Simulation summary

reaction Ru(PhEt)(chd)* → Ru(PhEt)* + chd* on Ru(0001) precovered with 10.1 H per nm², 1.59 nm² cell, PhEt: ethylbenzene, chd: 1,3-cyclohexadiene
functional: r2SCAN+rVV10//rev-vdW-DF2
remark: the same calculation in rev-vdW-DF2 missed its lab check on clean surfaces' barriers; the search may have missed a lower arrangement of the layer; only an estimate, as no saddle converged
activation energy (E_a) relative to the adsorbed reactant state: 3.96 eV
E_a,app (from the gas-phase reactant): 1.94 eV

AlNTi2 (space group No. 194)
functional: DFT-r2SCAN
formation energy from the elements: -1.3 eV/atom

LaF3(0001), reaction La(acac)2* + F* + Hacac(g) → La(acac)3* + HF(g) at a top La atom (originally bonded to 9 F), 1.33 nm² cell
functional: rev-vdW-DF2//r2SCAN+rVV10
remark: not checked against measurements; a state may be metastable
reaction energy of the ligand's uptake: 0.57 eV

N-decorated O vacancy near the interface of amorphous Al2O3 on amorphous SiO2, 1.2 Å into the a-Al2O3 from interface 1
functional: DFT-HSE06
remark: one site in one model
total spin magnetic moment (q = +1): 0.00 Bohr magnetons
nearest-neighbor distance of the N atom, to O, charge state +1: 1.536 Å
net atomic charge on the N atom from IAO population analysis, charge state +1: -0.71 e